the HfCo₆Zn₅(010) surface (space group Cmmm) (12.2 Å thick film) was studied in DFT (PBEsol), where its surface energy per unit area equals 2.13 J/m^2. Within r2SCAN+rVV10, substitutional tantalum on the aluminum site (Ta_Al) in chalcopyrite CuAlTe₂ (site fraction 1/8) is found to have a total magnetic moment per cell of 2 μB and a maximum site-projected spin moment of 1.292 μB. Within r2SCAN meta-GGA, a neutral Cu-on-Ag antisite in Au4AgCu2 (space group Pbam) (28-atom cell) is found to have a mean radial displacement of the defect's first coordination shell (positive outward) of -0.173 Å and a displacement d_max of the most displaced host atom of 0.943 Å. Within HSE12s, the WTaAs₃(100) surface (space group C2/m) (11.0 Å thick film) (remark: doubtful: it includes the strain energy of another functional's geometry) is found to have a surface energy per unit area of 0.74 J/m^2. Within DFT-LDA, a neutral As-on-In antisite in InGa3P3As (space group R3m) (32-atom cell, from the pure elements) (remark: doubtful: it includes the strain energy of another functional's geometry) is found to have an E_f of 1.42 eV. Substitutional yttrium on the plutonium site (Y_Pu) in cubic Laves phase PuIr₂ (site fraction 1/8) was studied in DFT (PBEsol), where its cell length a equals 7.481 Å, its ⟨d⟩ from the doped site to its 16 NNs equals 3.153 Å and its change in average atomic volume equals 0.107 %. Within HSE06 hybrid DFT, Sr substituting for K (9-fold site) in KInBr3 (space group P-3) (1 in 8) is found to have a computed largest energy gap near the Fermi level of 2.033 eV, a computed gap between the highest occupied and lowest unoccupied levels of 0.626 eV, a total magnetic moment per cell of 1 μB and a maximum site-projected spin moment of 0.219 μB. Within DFT (PBEsol), substitutional sulfur on the phosphorus site (S_P) (5-fold site) in Ca₂Ni₄ZnP₃ (space group C222) (site fraction 1/9) is found to have an energy of substitution of 0.02 eV. the Rh₂Cu₂Zn₃(0001) surface (space group R3̄m) (18.1 Å thick film) was studied in DFT (PBEsol), where its surface energy per unit area equals 1.63 J/m^2. Within SevenNet-l3i5 (machine-learned potential), CdSn₅TeS₅ (space group Cm) (remark: doubtful: the cell and its end members may not have kept one structure) is found to have a mixing energy relative to CdSn₅Te₆ and CdSn₅S₆ in the C2/m structure of 5.871 meV/atom. Within HSE06 hybrid DFT, a neutral iron vacancy (V_Fe) in FeAlF₆ (space group P3̄1c) (48-atom simulation cell) (remark: doubtful) is found to have a computed largest energy gap near the Fermi level of 3.014 eV. Within HSE06 hybrid DFT, Nb₂Ru₆B (space group Fm3̄m) is found to have a near-Fermi-level density of states (DOS, window half-width ≈ 0.2 eV) of 0.258 states/eV per atom.